Calculations on Nb4Mo2C3 in #156 with DFT (r2SCAN) yield a crystallographic density Dx of 8.169 g cm⁻³, an average distance from each atom to its closest neighbor of 2.160 Å, a cell length a of 3.112 Å, a c-axis lattice parameter of 14.53 Å and a ⟨d⟩ from the Nb site to its 3 NNs of 2.186 Å.